Q: What does PBE give for MgZn2O3 (space group Imm2) (+1% biaxial strain in the (001) plane)?
A: The E_strained − E_unstrained is 0.700 meV atom⁻¹ and the mean in-plane stress (negative in compression) is 0.962 GPa.

Task: estimate the PBE result for the barium hafnium titanium oxide Ba3HfTi2O9 (space group P4/mmm) (-1% uniaxial strain along [001]).
Answer: E_strained − E_unstrained 1.204 meV atom⁻¹ and σ_uniaxial (tensile > 0) -2.646 GPa

Q: What does PET-OMat-S (machine-learned potential) give for the manganese iron telluride Mn2FeTe3 (space group R-3c) (+3% biaxial strain in the (0001) plane)?
A: The E_strained − E_unstrained is 11.46 meV atom⁻¹ and the mean in-plane stress (negative in compression) is 2.776 GPa.

Q: What does PBE give for A15 V3As (space group Pm-3n) (+0.5% biaxial strain in the (110) plane)?
A: The E_strained − E_unstrained is 0.670 meV atom⁻¹ and the mean in-plane stress (negative in compression) is 1.701 GPa.

Task: estimate the Vashishta (force field) result for SiO2 (space group I4/mmm) (-3% uniaxial strain along [100], other dimensions held).
Answer: E_strained − E_unstrained 2.864 meV atom⁻¹ and σ_uniaxial (tensile > 0) -1.540 GPa

Q: What does EAM (force field) give for Co2Ag2Al3 (space group Cm) (+2% uniaxial strain along [001]) (remark: doubtful: it relaxed to a cell whose proportions differ from the given one's by over 8%)?
A: The E_strained − E_unstrained is 2.872 meV atom⁻¹ and the σ_uniaxial (tensile > 0) is 2.952 GPa.

Task: estimate the PET-MAD-S 1.6 (machine-learned potential) result for ordered In0.25Ga0.25Al0.5N (space group P3m1) (+1% uniaxial strain along [0001]).
Answer: E_strained − E_unstrained 1.230 meV atom⁻¹ and σ_uniaxial (tensile > 0) 3.324 GPa

Task: estimate the SCAN result for Ge2Si (space group C2/m) (+1% biaxial strain in the (001) plane, other dimensions held).
Answer: E_strained − E_unstrained 2.593 meV atom⁻¹ and mean in-plane stress (negative in compression) 1.943 GPa

Task: estimate the LDA result for CuPt-type In0.5Ga0.5As (+1.2% biaxial strain in the (0001) plane).
Answer: E_strained − E_unstrained 3.019 meV atom⁻¹ and mean in-plane stress (negative in compression) 1.570 GPa

Task: estimate the MACE-MPA-0 (machine-learned potential) result for BaPbHf2O6 (space group P4/mmm) (+2.25% biaxial strain in the (110) plane).
Answer: E_strained − E_unstrained 13.57 meV atom⁻¹ and mean in-plane stress (negative in compression) 6.366 GPa

Task: estimate the MACE-MPA-0 (machine-learned potential) result for the gold zinc tin telluride Au2ZnSnTe4 (space group I-42m) (+3.38% shear strain between [110] and [001]).
Answer: E_strained − E_unstrained 1.526 meV atom⁻¹ and shear stress 0.445 GPa

Task: estimate the PET-OMAD-S (machine-learned potential) result for In2Ga2As3P (space group P3m1) (+2% biaxial strain in the (10-10) plane).
Answer: E_strained − E_unstrained 7.148 meV atom⁻¹ and mean in-plane stress (negative in compression) 2.256 GPa

Task: estimate the PET-OMat-S (machine-learned potential) result for the nickel silicide NiSi (space group Pmmn) (+1.2% uniaxial strain along [010]).
Answer: E_strained − E_unstrained 0.417 meV atom⁻¹ and σ_uniaxial (tensile > 0) 1.123 GPa

Task: estimate the MACE-MPA-0+D3(BJ) (machine-learned potential) result for Na2ClBr (space group R-3m) (+2% biaxial strain in the (10-10) plane, other dimensions held).
Answer: E_strained − E_unstrained 3.177 meV atom⁻¹ and mean in-plane stress (negative in compression) 1.026 GPa

Q: What does EAM (force field) give for D023 ZrAl3 (space group I4/mmm) (+4.5% biaxial strain in the (001) plane) (remark: doubtful: it relaxed to a cell whose proportions differ from the given one's by over 8%)?
A: The E_strained − E_unstrained is 1.061 meV atom⁻¹ and the mean in-plane stress (negative in compression) is 0.062 GPa.

Q: What does PET-OMAD-S+D3(BJ) (machine-learned potential) give for ordered Hf0.5Zr0.5O2 (space group Pc) (-1% biaxial strain in the (001) plane)?
A: The E_strained − E_unstrained is 3.287 meV atom⁻¹ and the mean in-plane stress (negative in compression) is -4.893 GPa.